First-principles data

| crystal | system | functional | remark | result |
|---|---|---|---|---|
| cluster of 3 Al atoms on a single layer of 1T-SnS₂ | lowest form found, unreacted with the surface | PBEsol | the same calculation in r2SCAN+rVV10 missed its lab check; the intact adatom is only metastable; rests on an intact structure that is metastable against reacting with the surface | −E_form per atom of the adsorbed cluster, relative to isolated adatoms (positive = stable) 0.13 eV; energy cost of splitting off one atom as an isolated adatom 0.43 eV |
| a 6-atom Ta cluster on bare RuAl(110) | lowest form found, unreacted with the surface | RPBE | the same calculation in r2SCAN+rVV10 missed its lab check | −E_form per atom of the adsorbed cluster, relative to isolated adatoms (positive = stable) 0.02 eV; energy cost of splitting off one atom as an isolated adatom 0.13 eV; formation energy per atom relative to the bulk metal 0.73 eV; average binding energy per atom of the supported cluster, free-atom reference (positive = bound) 6.74 eV; fragmentation energy, N → 4 + 2 atoms, both fragments adsorbed 0.90 eV; fragmentation energy, N → 3 + 3 atoms, both fragments adsorbed 0.75 eV |
| a 5-atom Mg cluster on Ir(111) | lowest form found, unreacted with the surface | PBEsol | the same calculation in r2SCAN+rVV10 missed its lab check | −E_form per atom of the adsorbed cluster, relative to isolated adatoms (positive = stable) -0.15 eV; energy cost of splitting off one atom as an isolated adatom -0.18 eV; formation energy per atom relative to the bulk metal -0.95 eV; average binding energy per atom of the supported cluster, free-atom reference (positive = bound) 2.67 eV; fragmentation energy, N → 3 + 2 atoms, both fragments adsorbed -0.24 eV |
| Re_3/RuO₂(110) (clean surface) | lowest form found, including any reaction with the surface | r2SCAN+rVV10 | this method missed its lab check; it reacts with the surface, and a lower structure may well be missing; the slab's magnetism may be an artefact | −E_form per atom of the adsorbed cluster, relative to isolated adatoms (positive = stable) 0.24 eV; formation energy per atom relative to the bulk metal 0.88 eV; average binding energy per atom of the supported cluster, free-atom reference (positive = bound) 7.08 eV |
| Ir_2 on clean Si(100)-p(2×2) with buckled dimers | lowest form found, including any reaction with the surface | rev-vdW-DF2 | the same calculation in r2SCAN+rVV10 missed its lab check; may include a change of the surface itself; an atom lies within the surface; it reacts with the surface, and a lower structure may well be missing | −E_form per atom of the adsorbed cluster, relative to isolated adatoms (positive = stable) 0.02 eV; formation energy per atom relative to the bulk metal 0.25 eV |
| Sn_4/F-TiN(111) (full F layer on the next N sites) | lowest form found, unreacted with the surface | r2SCAN+rVV10 | this method missed its lab check; rests on an intact structure that is metastable against reacting with the surface; an idealized termination | −E_form per atom of the adsorbed cluster, relative to isolated adatoms (positive = stable) 2.04 eV; energy cost of splitting off one atom as an isolated adatom 3.29 eV |
| cluster of 6 In atoms on a single layer of 1T-PtSe₂ | lowest form found, unreacted with the surface | r2SCAN+rVV10 | this method missed its lab check | −E_form per atom of the adsorbed cluster, relative to isolated adatoms (positive = stable) 0.23 eV; energy cost of splitting off one atom as an isolated adatom 0.48 eV; average binding energy per atom of the supported cluster, free-atom reference (positive = bound) 2.05 eV; fragmentation energy, N → 4 + 2 atoms, both fragments adsorbed 0.68 eV; fragmentation energy, N → 3 + 3 atoms, both fragments adsorbed 0.87 eV |
| 5-atom cobalt nucleus on the clean distorted cubic TaN(100) surface | lowest form found, unreacted with the surface | PBEsol | the same calculation in r2SCAN+rVV10 missed its lab check; the intact adatom is only metastable; a soft, vacancy-free slab, unlike the real crystal | −E_form per atom of the adsorbed cluster, relative to isolated adatoms (positive = stable) 0.74 eV; energy cost of splitting off one atom as an isolated adatom 1.18 eV |
| a 2-atom Ir cluster on fluorinated α-Al2O3(0001), with 15.3 bridging F per nm² | lowest form found, unreacted with the surface | rev-vdW-DF2 | the same calculation in r2SCAN+rVV10 missed its lab check | −E_form per atom of the adsorbed cluster, relative to isolated adatoms (positive = stable) 2.42 eV; energy cost of splitting off one atom as an isolated adatom 4.84 eV; formation energy per atom relative to the bulk metal 5.12 eV; average binding energy per atom of the supported cluster, free-atom reference (positive = bound) 2.59 eV |
| a 2-atom Zn cluster on graphene | lowest form found, unreacted with the surface | rev-vdW-DF2 | the same calculation in r2SCAN+rVV10 missed its lab check | −E_form per atom of the adsorbed cluster, relative to isolated adatoms (positive = stable) 0.01 eV; energy cost of splitting off one atom as an isolated adatom 0.03 eV; formation energy per atom relative to the bulk metal 0.96 eV; average binding energy per atom of the supported cluster, free-atom reference (positive = bound) 0.14 eV |
| Ti_4 cluster on the clean m-HfO₂(1̄11) surface | lowest form found, unreacted with the surface | r2SCAN+rVV10 | this method missed its lab check; rests on an intact structure that is metastable against reacting with the surface | −E_form per atom of the adsorbed cluster, relative to isolated adatoms (positive = stable) 0.83 eV; energy cost of splitting off one atom as an isolated adatom 1.12 eV; fragmentation energy, N → 2 + 2 atoms, both fragments adsorbed 1.67 eV |
| Zn_5/ML-MoTe₂ (ML = monolayer) | lowest form found, unreacted with the surface | PBEsol | the same calculation in r2SCAN+rVV10 missed its lab check | −E_form per atom of the adsorbed cluster, relative to isolated adatoms (positive = stable) 0.36 eV; energy cost of splitting off one atom as an isolated adatom 0.55 eV; formation energy per atom relative to the bulk metal 1.02 eV; average binding energy per atom of the supported cluster, free-atom reference (positive = bound) 0.56 eV; fragmentation energy, N → 3 + 2 atoms, both fragments adsorbed 0.65 eV |